Computed values

compound & symmetry & case & functional & remark & result \\
\hline
HfO$_2$ & Pca2$_1$, orthorhombic & Hf-site Ti, charge +1, spin 1/2, about C1 symmetry, nucleus: Ti with 7 O at 1.89 to 2.26 Å, part of the defect, 2.14 Å from the atom with the most spin & HSE06 & a lower, rearranged state exists; the electron may be partly the host's own & net spin within the atom's Voronoi cell -0.040 electrons; s-projected spin magnetization within the atom's PAW sphere -0.002 electrons; local p-channel spin population (PAW-sphere projection) -0.003 electrons; N$_d$↑ − N$_d$↓ in the atom's PAW sphere -0.038 electrons \\
(0001)-oriented AlN with three-quarters of a monolayer of fluorine atoms, referenced to the topmost aluminum layer & - & surface Al atom (bonded to 3 N and F; 1.8 Å below the adsorbate-free surface's top heavy atom; one of 2 alike) beside reacted HBr (split into Br (on Al) and H (on F)), surface concentration Γ = 1.00 nm⁻² & r²SCAN ΔSCF on r²SCAN+rVV10 geometries & its lab check passed, but had no case like this; the slab has an unscreened polarization field; other products may be lower & relaxation contribution to the Al 2p3/2 chemical shift with respect to the substrate peak 0.28 eV \\
orthorhombic Sb$_2$Se$_3$ & - & interstitial K atom, best-case growth conditions for incorporation, μ_K = -2.32 eV with the elemental standard state as zero & r²SCAN+rVV10 with HSE06 band edges & a lower state may be missing; not converged with the cell's size; not checked against measurements & charge-state +1 formation energy (E$_F$ at the VB maximum) 0.42 eV; formation energy ΔE$_f$ with the Fermi level at the center of the bandgap 1.12 eV \\
Ga$_2$O$_3$ with an amorphous structure & - & O atom (bonded to 3 Ga; 2.82 Å from the defect) at an O vacancy (charge +2; the missing O was bonded to 4 Ga; nearest metals Ga at 2.1 Å, Ga at 2.2 Å, Ga at 2.3 Å, Ga at 2.5 Å and Ga at 3.4 Å) & HSE06 on r²SCAN geometries & such values missed their lab check; a learned potential made the glass & NQCC C_Q for ¹⁷O 5.71 MHz \\
Mo$_3$Al & Pm-3n, cubic & vacancy-assisted Ni migration, substitutional on the Mo site, paired with V_Mo & PBEsol on r²SCAN geometries & the same calculation in r2SCAN missed its lab check; an upper bound & E$_a$ for diffusion at constant c$_v$ 2.39 eV \\
interstitial O near the interface of amorphous HfO2 on amorphous InGaZn4O7 & - & 0.1 Å into the amorphous HfO2 from interface 2, bonded to 1 O at charge +2, bonded to 2 Hf + 1 In at charge -2 & HSE06 & one site in one model; a metastable level; the defect moves or rebonds away from this site; not converged with the cell's size; this method missed its lab check & E(+1/-2) − E$_V$, with E$_V$ of amorphous InGaZn$_4$O$_7$ 1.74 eV \\
reaction of SiBr(NH$_2$)$_3$ with NH$_3$ to form Si(NH$_2$)$_4$ and HBr in the gas phase & - & - & PW6B95-D3(BJ)//ωB97X-D3(BJ) & - & Δ$_r$H(298 K) 37.5 kJ mol⁻¹ \\
amorphous In-Ga-O with In:Ga = 1:2 & - & O atom (bonded to 1 In and 2 Ga; 3.43 Å from the defect) at interstitial H (charge -1; as H on metal; nearest metals Ga at 1.8 Å, In at 2.0 Å, In at 2.1 Å, Ga at 3.0 Å and Ga at 3.6 Å) & r2SCAN & not checked against measurements; a learned potential made the glass; usually not the lowest form at this charge; without the cell's charged background, about 0.2 eV higher per unit of positive charge; with the core hole its sign may differ & ΔE$_B$(O 1s, initial state) with respect to the pristine-film O average -0.06 eV; change in the atom's initial-state O 1s binding energy on introducing the defect -0.01 eV \\
O at the Σ3 (111)[1-10] symmetric tilt grain boundary (coherent twin) in fcc Ir & - & substituting for Ir, 3.12 solute atoms per nm² & r2SCAN & - & shortest oxygen-iridium distance 1.98 Å; q$_{Bader}$(O solute) -0.85 e; segregation-induced normal expansion of the grain boundary, relative to the undecorated boundary -0.03 Å \\
SiHCl$_2$* on acac-precovered Si-terminated CoSi$_2$(111) (3.4 acac per nm²) & - & 1.49 nm² cell, acac: acetylacetonate & rev-vdW-DF2 & the surface itself rearranges; the layer has a lower arrangement that the search missed & shortest bond from adsorbate Si to surface Si 2.33 Å; longest Cl-Si bond length in the adsorbate 2.15 Å; length of the Si–H bond in the adsorbed state 1.46 Å \\
Ta & Im-3m, cubic & S$_{i}$ diffusion & r²SCAN+rVV10 + harmonic transition-state theory on rescaled r²SCAN geometries and vibrations & not checked against measurements & base-10 logarithm of the diffusivity D (m²/s) at 100 °C -23.0; base-10 logarithm of the diffusivity D (m²/s) at 400 °C -15.8; base-10 logarithm of the diffusivity D (m²/s) at 800 °C -12.4; apparent activation energy of the diffusion coefficient at 400 °C 1.21 eV; log10 D$_0$ (D$_0$ in m²/s, T = 400 °C) -6.7 \\
ordered Ga$_{0.75}$Al$_{0.25}$P & P-43m, cubic & Al-site Pt, atomically ordered alloy & G0W0@r²SCAN + r²SCAN relaxation energies & spin-orbit coupling matters here, and is left out; less sure for a partly filled d or f shell; a lower state may be missing; not converged with the cell's size; not checked against measurements & double acceptor level (-/2-) above E$_v$ 1.80 eV \\